First-principles data

HSE06 hybrid DFT run on TiTaRu₄AlSi (R3m, No. 160) finished: net spin moment = 0.0 μB per atom